monoclinic HfO2, O self-interstitial paired with the O self-interstitial, charge +1, spin 1/2, about C1 symmetry, nucleus: O with 1 O at 1.37 Å and 3 Hf at 2.21 to 2.82 Å, part of the defect and with the most spin by HSE06 => ¹⁷O HFC principal value Aii (lowest in magnitude) 58.4 MHz, intermediate-magnitude principal value of the ¹⁷O hyperfine tensor 59.7 MHz, largest-magnitude principal value of the ¹⁷O hyperfine tensor -259 MHz, core contribution to the ¹⁷O Fermi contact term 91.6 MHz
alpha-quartz SiO2 [P3221], interstitial Si, charge +3, spin 1/2, about C1 symmetry, nucleus: O with 2 Si at 1.62 to 1.65 Å, 2.53 Å from the atom with the most spin by HSE06 (remark: this charge is never the stable one) => ¹⁷O HFC principal value Aii (lowest in magnitude) -89.5 MHz, intermediate-magnitude principal value of the ¹⁷O hyperfine tensor -89.9 MHz, largest-magnitude principal value of the ¹⁷O hyperfine tensor -129 MHz, core contribution to the ¹⁷O Fermi contact term 8.81 MHz